Simulation summary

According to PW6B95-D3(BJ)//ωB97X-D3(BJ), the gas-phase formation of Ta(CH3S)I4 and HI from TaI5 and CH3SH by protonolysis (remark: the same calculation in ωB97M-V missed its lab check on activation energies; the saddle lies below the separated products) has an activation enthalpy at 298 K (from separated reactants, singlet path) of 7.8 kJ/mol.